Calculated properties

DFT (LDA) gives monoclinic W3NbTa2 (space group C2/m, #12) a mean density of states in a window of roughly ±0.4 eV centred on EF of 0.711 states/eV per atom.
r2SCAN+rVV10 predicts that the neutral oxygen vacancy (VO) (2-fold site) in monoclinic Cu2MnO5 (space group C2/m, #12) (calculated in a cell of 32 atoms) has a mean density of states in a window of roughly ±0.4 eV centred on EF of 0.339 states/eV per atom, an electron spin polarization in an energy window around EF of 20.30 %, a total magnetic moment per cell of 5.266 μ_B and a largest on-site spin moment of 2.203 μ_B.
v2-sregTM predicts that P substituting for As (site 4 of 4) in In5Al2N3As4 (space group R3m) (8.33% P) has a mean density of states in a window of roughly ±0.4 eV centred on EF of 0.077 states/eV per atom.
hybrid DFT (HSE06) gives BaPd3Ge (space group Imma) a mean density of states in a window of roughly ±0.4 eV centred on EF of 0.353 states/eV per atom.
vdW-DF3-opt2 predicts that the neutral molybdenum vacancy (VMo) in rhombohedral BiMo6Se8 (space group R-3, #148) (calculated in a cell of 30 atoms) has a mean density of states in a window of roughly ±0.4 eV centred on EF of 0.406 states/eV per atom.
DFT-PBEsol predicts that monoclinic WTaZr3C5 (space group Cm, #8) has a mean density of states in a window of roughly ±0.4 eV centred on EF of 0.272 states/eV per atom.
DFT (LDA) gives a neutral Sn vacancy (site 1 of 3) in Sn3Ge4C (space group P3m1) (32-atom cell) a mean density of states in a window of roughly ±0.4 eV centred on EF of 0.216 states/eV per atom.
BEEF-vdW gives alpha-Ti3C2Si a mean density of states in a window of roughly ±0.4 eV centred on EF of 0.315 states/eV per atom.